A substitutional tellurium impurity at the copper site in stannite Cu2CdSnS4 (I-42m) (1 in 8) was studied in r²SCAN (remark: doubtful), where its substitution energy equals 2.70 eV.
A substitutional lead impurity at the iron site (site 2 of 2) in RbKFe2Se4 (C2) (1 in 8) was studied in r²SCAN+rVV10, where its substitution energy equals 1.50 eV.
A substitutional tellurium impurity at the iodine site in Cs2CaCl2I2 (I4/mmm) (1 in 10) was studied in TM (remark: doubtful: it includes the strain energy of another functional's geometry), where its substitution energy equals 2.74 eV.
Within vdW-DF-C09, a substitutional iridium impurity at the cobalt site in MnCo2Al (Fm-3m) (1 in 16) (remark: doubtful: it includes the strain energy of another functional's geometry) is found to have a substitution energy of -0.37 eV.
As substituting for P (6-fold site) in Mo2P3 (P-6m2) (1 in 21) was studied in r²SCAN-L (remark: doubtful: it includes the strain energy of another functional's geometry), where its substitution energy equals 0.93 eV.
Within r²SCAN, a substitutional chromium impurity at the titanium site in Ti2AlN (P63/mmc) (1 in 16) is found to have a substitution energy of 1.80 eV.
Al substituting for Sn (next to 2 Ge and 2 Si) in Sn2GeSi9 (P1) (1 in 4) was studied in SG4 (remark: doubtful: it includes the strain energy of another functional's geometry), where its substitution energy equals 0.12 eV.
A substitutional hafnium impurity at the tantalum site (12-fold site) in Ta3B2 (P4/mbm) (1 in 24) was studied in r²SCAN+SOC, where its substitution energy equals 0.84 eV.
Within PET-OMat-S (machine-learned potential), a substitutional zinc impurity at the gallium site in Sr2RuGa6 (P-3) (1 in 18) is found to have a substitution energy of 0.30 eV.
Within GGA-PBEsol, a substitutional cadmium impurity at the gallium site (site 2 of 3) in Mg2NiGa8 (Cmmm) (1 in 24) is found to have a substitution energy of 0.15 eV.
A substitutional indium impurity at the antimony site (site 1 of 2) in Ca8BiSb5 (I-4) (1 in 10) was studied in AM05, where its substitution energy equals 1.09 eV.
Si substituting for Ga (site 3 of 4) in In3Ga4P5As2 (R3m) (1 in 12) was studied in MACE-MPA-0 (machine-learned potential), where its substitution energy equals 1.00 eV.
Within r²SCAN, a substitutional gold impurity at the silver site (14-fold site) in La4PdAg3 (P4/mmm) (1 in 12) is found to have a substitution energy of -1.20 eV.
A substitutional lead impurity at the niobium site in Nb3Te4 (P63/m) (1 in 12) was studied in r²SCAN+rVV10+SOC (remark: doubtful: it includes the strain energy of another functional's geometry), where its substitution energy equals 2.61 eV.
Within rVV10, a substitutional bismuth impurity at the tin site (site 1 of 2) in CaRu4Sn6 (I-42m) (1 in 18) (remark: doubtful: it includes the strain energy of another functional's geometry) is found to have a substitution energy of 0.36 eV.
Within r²SCAN, N substituting for O (1-fold site) in RbInMo2O8 (P-3m1) (1 in 24) is found to have a substitution energy of 5.44 eV.
A substitutional silver impurity at the aluminum site (site 4 of 4) in kyanite (Al2SiO5) (1 in 8) was studied in HSE, where its substitution energy equals 10.20 eV.
Within HSE, a substitutional silver impurity at the aluminum site in Heusler NbRu2Al (1 in 8) is found to have a substitution energy of 4.39 eV.
Within optPBE-vdW, Ti substituting for In in InAl2BN4 (P-42m) (1 in 8) (remark: doubtful: it includes the strain energy of another functional's geometry) is found to have a substitution energy of -3.21 eV.
A substitutional aluminum impurity at the magnesium site in Mg3La4 (Cmmm) (1 in 12) was studied in mBEEF (remark: doubtful: it includes the strain energy of another functional's geometry), where its substitution energy equals -0.67 eV.
Within PET-MAD-S 1.6 (machine-learned potential), a substitutional zinc impurity at the silver site in Ba5Ag2Sn (Fmmm) (1 in 8) is found to have a substitution energy of 0.28 eV.
A substitutional niobium impurity at the silicon site in thortveitite (Sc2Si2O7) (1 in 8) was studied in vdW-DF (remark: doubtful: it includes the strain energy of another functional's geometry), where its substitution energy equals 1.74 eV.
A substitutional copper impurity at the cadmium site in CdInAsS (R3m) (1 in 7) was studied in HSE, where its substitution energy equals 1.63 eV.
A substitutional lutetium impurity at the molybdenum site in MoP2 (Cmc21) (1 in 12) was studied in r²SCAN+SOC, where its substitution energy equals 0.31 eV.
A substitutional silver impurity at the calcium site in Ca2Ir3O8 (R-3m) (1 in 4) was studied in GGA-PBEsol, where its substitution energy equals 6.55 eV.
A substitutional magnesium impurity at the silicon site in Pt2Si (I4/mmm) (1 in 8) was studied in GGA-PBEsol, where its substitution energy equals 0.85 eV.
Within r²SCAN, a substitutional gold impurity at the lead site (site 1 of 4) in Pb4Sn3S6Se (Cm) (1 in 12) (remark: doubtful) is found to have a substitution energy of 1.68 eV.
A substitutional tungsten impurity at the platinum site in A15 V3Pt (1 in 8) was studied in r²SCAN+rVV10, where its substitution energy equals 1.22 eV.
A substitutional bromine impurity at the arsenic site in wurtzite GaAs (P63mc) (1 in 24) was studied in r²SCAN (remark: doubtful), where its substitution energy equals 2.13 eV.
A substitutional zirconium impurity at the ytterbium site in YbPdTl (P31m) (1 in 9) was studied in HSE (remark: doubtful: it includes the strain energy of another functional's geometry), where its substitution energy equals 0.74 eV.
Mo substituting for Si in Si (Ia-3) (1 in 64) was studied in r²SCAN, where its substitution energy equals 1.83 eV.
Au substituting for Zn in V2Ir3Zn (P4/mmm) (1 in 4) was studied in r²SCAN+D3(BJ), where its substitution energy equals 1.46 eV.